First-principles data

We ran MACE-MPA-0 (machine-learned potential) on Ba₂CaRuO₆ (barium calcium ruthenium oxide) (Fm3̄m, cubic) (remark: not the ground state; without LO-TO splitting) and found that its top zone-centre optical mode is 711 cm^-1.

We ran DFT-PBEsol on Nb₂IrSi₂ (niobium iridium silicide) (P4/mbm, tetragonal) (remark: without LO-TO splitting) and found that its top zone-centre optical mode is 478 cm^-1.

We ran EAM (force field) on intermetallic ZrTi₄ (I4/m, tetragonal) (remark: without LO-TO splitting) and found that its top zone-centre optical mode is 248 cm^-1.

When Sc₅Bi₄Te (scandium bismuth telluride) (I4/m, tetragonal) is calculated with DFT-PBEsol (remark: without LO-TO splitting), the top zone-centre optical mode is 204 cm^-1.

We ran PET-OMat-S (machine-learned potential) on intermetallic CoAuCuSn₃ (P3̄m1, trigonal) (remark: without LO-TO splitting) and found that its top zone-centre optical mode is 223 cm^-1.

When WP₄ (tungsten phosphide) (C2/c, monoclinic) is calculated with DFT-PBEsol (remark: without LO-TO splitting), the top zone-centre optical mode is 537 cm^-1.

We ran DFT-PBEsol on intermetallic Co₂PtNi₃ (R3̄m, rhombohedral) (remark: without LO-TO splitting) and found that its top zone-centre optical mode is 290 cm^-1.

When intermetallic FeRh₅Pt₄ (P4/mmm, tetragonal) is calculated with PET-OMat-S (machine-learned potential) (remark: not the ground state; without LO-TO splitting), the top zone-centre optical mode is 255 cm^-1.

When Cd4ZnSeTe4 (I-4m2) is calculated with PET-MAD-S 1.6+D3(BJ) (machine-learned potential) (remark: without LO-TO splitting), the top zone-centre optical mode is 188 cm^-1.

When NaAgIn2Te4 (I-42m) is calculated with PET-OMat-S (machine-learned potential) (remark: without LO-TO splitting), the top zone-centre optical mode is 177 cm^-1.

We ran MACE-MPA-0 (machine-learned potential) on CuAl5 (Pmmm) (remark: without LO-TO splitting) and found that its top zone-centre optical mode is 286 cm^-1.

When TiRu₅Si₄ (titanium ruthenium silicide) (P4/mmm, tetragonal) is calculated with DFT-PBEsol (remark: without LO-TO splitting), the top zone-centre optical mode is 466 cm^-1.

When Pt₂GeSi (Pmma, orthorhombic) is calculated with DFT-PBEsol (remark: without LO-TO splitting), the top zone-centre optical mode is 342 cm^-1.

When AuCoS₂ (gold cobalt sulfide) (R3̄m, rhombohedral) is calculated with SevenNet-0 (machine-learned potential) (remark: without LO-TO splitting), the top zone-centre optical mode is 377 cm^-1.

When ZrAu2Ga (Fm-3m) is calculated with DFT-PBEsol (remark: without LO-TO splitting), the top zone-centre optical mode is 142 cm^-1.

We ran PET-OMAD-S (machine-learned potential) on SnCsSbBr₆ (P312, trigonal) (remark: without LO-TO splitting) and found that its top zone-centre optical mode is 170 cm^-1.